Simulation summary

short-circuited TiN(111)/Hf₀.₅Zr₀.₅O₂(001)/TiN(111) capacitor with a polar Pca2_1 film and N-terminated electrodes, 8 cation planes thick, ordered alloy, rock-salt TiN strained to fit the film, abrupt single-domain model, polarization counted from cubic fluorite, with 1/2 O added and 1/2 H added for each outermost cation at its top interface, polarized toward the top interface, at the interface that the polarization points away from
functional: r2SCAN+rVV10
remark: not checked against measurements; an electrode reconstructed
areal density of contacts from the film's Zr to the electrode's Ti: 5.0 per nm²
shortest length of contacts from the film's Zr to the electrode's Ti: 3.28 Å
mean length of contacts from the film's Zr to the electrode's Ti: 3.63 Å